With transition-state theory on r²SCAN+rVV10 (no better than guessing on published processes), we obtain for the initial uptake of bis(ethylcyclopentadienyl)ruthenium after the inhibitor 3-hexyne (100 Pa; a full layer wherever it stays) on pristine Ru(0001) compared to a-Ta2O5 with a surface OH density of 4.7 per nm² (precursor at 10 Pa) (remark: this method missed its lab check on sticking probabilities; first steps on ideal surfaces, not a film's selectivity; one patch of a glass that a learned potential made; the slab has a lower form; this approach missed its lab check on selectivity; uptake on Ru(0001) is rough) a lg of the substrate-to-substrate uptake rate ratio, Ru(0001) divided by Ta2O5, T = 250 °C of -6.0 and a lg of the substrate-to-substrate uptake rate ratio, Ru(0001) divided by Ta2O5, T = 350 °C of -5.0.